Task: estimate the HSE06 under pressure (with r2SCAN's cells and pressures) result for double perovskite Cs2AgAsCl6 (space group Fm-3m, #225).
Answer: HSE06 hydrostatic gap deformation potential ∂E_g/∂ln V 2.62 eV and volume deformation potential a_V of the smallest direct HSE06 gap 0.58 eV

Task: estimate the HSE06 under pressure (with r2SCAN's cells and pressures) result for Ca4In2Te5 (space group R-3m, #166).
Answer: HSE06 hydrostatic gap deformation potential ∂E_g/∂ln V 8.02 eV and volume deformation potential a_V of the smallest direct HSE06 gap 3.20 eV

Q: What does HSE06 under pressure (with r2SCAN+rVV10's cells and pressures) give for Cs2NiPt2Se4 (space group Fmmm, #69)?
A: The HSE06 hydrostatic gap deformation potential ∂E_g/∂ln V is 1.34 eV and the volume deformation potential a_V of the smallest direct HSE06 gap is 2.24 eV.

Q: What does HSE06 under pressure (with r2SCAN+rVV10's cells and pressures) give for vacancy-ordered double perovskite K2PdCl6 (space group Fm-3m, #225)?
A: The HSE06 hydrostatic gap deformation potential ∂E_g/∂ln V is 2.11 eV and the volume deformation potential a_V of the smallest direct HSE06 gap is 2.05 eV.

Task: estimate the HSE06 under pressure (with r2SCAN+rVV10's cells and pressures) result for RbGeCl3 (space group Pm-3m, #221).
Answer: HSE06 hydrostatic gap deformation potential ∂E_g/∂ln V 6.73 eV and volume deformation potential a_V of the smallest direct HSE06 gap 6.73 eV

Task: estimate the HSE06 under pressure (with r2SCAN's cells and pressures) result for Cs2Te (space group Fm-3m).
Answer: HSE06 hydrostatic gap deformation potential ∂E_g/∂ln V -1.77 eV and volume deformation potential a_V of the smallest direct HSE06 gap -3.14 eV

Q: What does HSE06 under pressure (with r2SCAN+rVV10's cells and pressures) give for Cs2Se (space group Pnma, #62)?
A: The HSE06 hydrostatic gap deformation potential ∂E_g/∂ln V is -2.89 eV and the volume deformation potential a_V of the smallest direct HSE06 gap is -3.80 eV.

Task: estimate the HSE06 under pressure (with r2SCAN+rVV10's cells and pressures) result for Cs3Au2N3 (space group P-3m1, #164).
Answer: HSE06 hydrostatic gap deformation potential ∂E_g/∂ln V -0.11 eV and volume deformation potential a_V of the smallest direct HSE06 gap 1.04 eV